Computed values

With r²SCAN+rVV10, we obtain for the band of the C-H stretch of CH2 bonded to C and N (the lower in wavenumber of 2 such; 3 modes per cell) at the reacting site after the step O-H* + Hf(NEt2)4 → O-Hf(NEt2)3* + HNEt2 on (101)-oriented alpha-cristobalite SiO2 with 4.9 Q3 Si-OH surface sites per nm² (cell area 1.6 nm²) (remark: such values missed their lab check in r2SCAN+rVV10; the product may have lower forms) a harmonic band position averaged over modes with intensities as weights of 2927 cm^-1, a Morse-estimated fundamental ν01 of 2791 cm^-1 and a vibrational wavenumber in the harmonic approximation with hydrogen exchanged for deuterium of 2136 cm^-1.

With rev-vdW-DF2, we obtain for the band of the rock of CH3 bonded to C (mixed with the C-C stretch of CH3 bonded to C; the lower in wavenumber of 2 such; one mode per cell) at the reacting site before the step O-H* + O-SiH2(NEt2)* → (O)2SiH2* + HNEt2 (earlier: SiH2(NEt2)2 binds at O-H and loses NEt2 as HNEt2) on amorphous InGaZnO4 with 6.9 OH/nm² (cell area 1.2 nm²) (remark: such values missed their lab check in r2SCAN+rVV10; one small patch, and a learned potential made the glass) a harmonic frequency of 1064 cm^-1.

Calculations on the hydrogen-vacancy pair (H_i–V_Ge) in alpha-quartz germanium dioxide [P3121] (charge -1, C1 symmetry, local vibrational mode: the 2nd highest of 5, a bend or wag of H across its bond to O) with HSE06 at r²SCAN's lattice yield a vibrational wavenumber in the harmonic approximation using a cell with 72 sites and a single k point of 1279 cm^-1.

With r²SCAN+rVV10, we obtain for the band of the torsion of SH bonded to Ge (one mode per cell) at the reacting site after the step S-H* + Hf(NMe2)4 → S-Hf(NMe2)3* + HNMe2 on dimerized Ge(100)-(2×1) slab with one Ge–SH and one Ge–H bond per dimer (all Ge–SH on the same side of the row) (cell area 1.3 nm²) (remark: the product may have lower forms) a harmonic frequency of 358 cm^-1 and a vibrational wavenumber in the harmonic approximation with hydrogen exchanged for deuterium of 263 cm^-1.